Computed values

solid Mo(C9H15N2Si)2O2 (C9H15N2Si has SMILES Cc1cccc([N-][Si](C)(C)C)n1), molecular crystal, space group P21/c, 4 formula units per primitive cell
functional: rev-vdW-DF2
mean Mo-O bond length: 1.722 Å
mean Mo-N bond length: 2.211 Å
shortest intermolecular O-H contact: 2.27 Å
shortest intermolecular C-H contact: 2.73 Å
shortest intermolecular H-H contact: 2.22 Å
shortest intermolecular Mo-C contact: 4.18 Å

Mo2(O2CCF3)4(cr), P-1 molecular crystal with 1 formula unit in the primitive unit cell
functional: rev-vdW-DF2
mean Mo-O bond length: 2.097 Å
mean bridged Mo-Mo distance: 2.127 Å
shortest intermolecular O-O contact: 2.77 Å
shortest intermolecular F-F contact: 2.75 Å
shortest intermolecular F-C contact: 3.06 Å
shortest intermolecular Mo-O contact: 2.71 Å